With LDA, we obtain for VS2 (Pa-3) (remark: doubtful: it includes the strain energy of another functional's geometry) an energy per atom referenced to the Imma structure of -69.58 meV per atom. With SevenNet-l3i5 (machine-learned potential), we obtain for cubic spinel cadmium stannate an energy per atom referenced to the Imma structure of 100.0 meV per atom. Calculations on rhombohedral perovskite lanthanum aluminate with SevenNet-l3i5+D3(BJ) (machine-learned potential) yield an energy per atom referenced to the Imma structure of -0.04 meV per atom. Calculations on SrZrO3 (Pnma) with MACE-MPA-0 (machine-learned potential) yield an energy per atom referenced to the Imma structure of -5.13 meV per atom. With PW91, we obtain for MgGa2O4 (R3m) (remark: doubtful: it includes the strain energy of another functional's geometry) an energy per atom referenced to the Imma structure of 21.38 meV per atom. Calculations on cubic perovskite barium metaplumbate with PBEsol yield an energy per atom referenced to the Imma structure of 25.05 meV per atom. With PBEsol, we obtain for TiLaNO2 (Pmma) an energy per atom referenced to the Imma structure of -12.01 meV per atom. With LDA, we obtain for magnesium fluoride (Imma) (C2/m symmetry prior to optimization) (remark: doubtful: it includes the strain energy of another functional's geometry) an energy per atom referenced to the Imma structure of -0.02 meV per atom.